tin monoarsenide (SnAs) (C2/m) | r2SCAN+rVV10 | mean bond length between the Sn site and its 4 nearest neighbours 2.702 angstrom
Y3ScO6 (R3), [0001] axis strained uniaxially by -0.8% | PBEsol (remark: doubtful) | mh* (harmonic average over directions) 2.702 m_e
Sc4Te3Se (Cmmm), Imma order with 42% unlike pairs | MS-B86bl | mean density of states in a window of roughly ±0.4 eV centred on EF 0.598 states/eV per atom
Zr6Co4AgAu (I4/mmm) | PBEsol | mean density of states in a window of roughly ±0.4 eV centred on EF 1.108 states/eV per atom
Cs2CdS2 (Ibam) | HSE06 | calculated bandgap energy 3.29 eV
Ce2N2Cl5 (Cmmm), pressurized to 4 GPa | r²SCAN (remark: doubtful) | mean density of states in a window of roughly ±0.2 eV centred on EF 0.824 states/eV per atom
D022 niobium trialuminide (I4/mmm), ε_biax = +2% in the (110) plane | LDA (VWN) | mean density of states in a window of roughly ±0.2 eV centred on EF 0.172 states/eV per atom | average band velocity magnitude at EF 2.832 10⁵ m/s
La4Au3Ge (Pmm2) | HSE06 | frequency of the lowest Γ-point optical mode (negative values denote imaginary frequencies) 28.60 cm^-1
Pb4S2SeTe (I-42m) | r²SCAN | calculated min. direct gap 0.777 eV
aluminium diboride (AlB2) (P6/mmm), sheared by +1.2% between the [11-20] and [1-100] axes | r²SCAN | mean density of states in a window of roughly ±0.2 eV centred on EF 0.116 states/eV per atom | ΔE vs. the undeformed cell 0.986 meV per atom | σ_shear 3.094 GPa
OsSb6O12 (R-3) | rev-vdW-DF2 | E_form -1.36 eV atom⁻¹
HfTiNbGa (P4mm) | r²SCAN | mass density 9.036 g/cm³ | mean nearest-neighbour (NN) spacing 2.823 angstrom | a-axis lattice constant 3.365 angstrom | lattice parameter c 6.312 angstrom | mean bond length between the Ga site and its 14 nearest neighbours 3.044 angstrom
hexaiodobenzene (periodobenzene), ε_biax = -2.25% in the (001) plane | rVV10 | mh* (harmonic average over directions) 1.018 m_e | ΔE vs. the undeformed cell 3.232 meV per atom | mean in-plane stress σ∥ (positive = tensile) -1.001 GPa
ScTiCu4Ga2 (P4/mmm) | r²SCAN | reflectance R at λ = 589 nm 62.95 % | n(589 nm) 2.547 | imaginary refractive index (589 nm) 3.862 | n(193 nm) 1.285 | imaginary refractive index (193 nm) 2.529
Mg2VPN4 (Fmm2) | HSE06 (remark: doubtful) | calculated bandgap energy 1.39 eV
Cd2LaPt (Cmcm) | PBEsol | E_form -0.67 eV atom⁻¹